{"formula": "As2CaLaPd2", "sg": "P-3m1", "xc": "rMS-RPBEl", "density of states within about 0.4 eV of the Fermi level [states/eV per atom]": 0.335}
{"formula": "Mg6Ir2Rh", "case": "(0001) film, about 8 Å thick (on the ordered crystal's own axes), with Hg for the outermost Mg", "xc": "optB88-vdW", "density of states within about 0.2 eV of the Fermi level [states/eV per atom]": 0.471}